| Crystal | Space group | Method | Result |
|---|---|---|---|
| CaAuIn | Pnma | r2SCAN+rVV10 | total magnetic moment per atom 0.00 μ_B/atom |
| TeSeO₄(110) slab | Ima2 | DFT-r2SCAN | IP 7.25 eV |